## cubic MoTi<sub>2</sub>Al (space group #225)
LDA results
formation energy: -0.33 eV/atom

## monoclinic ordered PbTe<sub>0.5</sub>Se<sub>2.5</sub> (space group #15)
PBEsol results
formation energy: -0.15 eV/atom

## tetragonal HfGeO<sub>4</sub> (space group #115)
BLYP results
formation energy: -2.32 eV/atom

## Tl2ClI (space group P4/mmm)
MACE-MPA-0 (machine-learned potential) results
formation energy: -0.93 eV/atom

## orthorhombic Sr<sub>2</sub>Ca<sub>2</sub>Sb<sub>2</sub>O (space group #44)
PBEsol results
formation energy: -1.63 eV/atom

## cubic CoCu (space group #221)
PBE results
formation energy: 0.28 eV/atom

## rhombohedral TiPSe<sub>3</sub> (space group #148)
LDA results
remark: doubtful: it includes the strain energy of another functional's geometry
formation energy: -0.55 eV/atom

## ZrWN2 (space group Pmm2)
PET-OMat-S (machine-learned potential) results
formation energy: -0.94 eV/atom

## rhombohedral ordered MnCo<sub>2</sub>In<sub>0.5</sub>Al<sub>0.5</sub> (space group #166)
PBE results
formation energy: -0.14 eV/atom

## rhombohedral ScInO<sub>3</sub> (space group #167)
PBEsol results
formation energy: -2.51 eV/atom

## Cs2RbTaO8 (space group I-42m)
MACE-MPA-0 (machine-learned potential) results
formation energy: -1.61 eV/atom

## monoclinic NiAuAg<sub>6</sub>In<sub>4</sub> (space group #8)
PET-OMat-S (machine-learned potential) results
formation energy: -0.03 eV/atom

## tetragonal LiPt<sub>6</sub>Cd (space group #123)
revPBE results
remark: doubtful: it includes the strain energy of another functional's geometry
formation energy: -0.24 eV/atom

## trigonal Nb<sub>2</sub>ZrC<sub>3</sub> (space group #164)
PBE results
formation energy: -0.75 eV/atom

## tetragonal Tm<sub>12</sub>Fe<sub>3</sub>In<sub>2</sub> (space group #139)
PBE results
formation energy: -0.19 eV/atom

## trigonal Ga<sub>3</sub>Al<sub>3</sub>PAs<sub>5</sub> (space group #156)
LDA results
formation energy: -0.41 eV/atom